First-principles data

crystal	method	interfacial energy per unit area (γ_int) [J/m2]
YPt2/In2AsP(110)	r²SCAN	0.19
TiC/α-Ga2O3(11-20)	r²SCAN	-2.45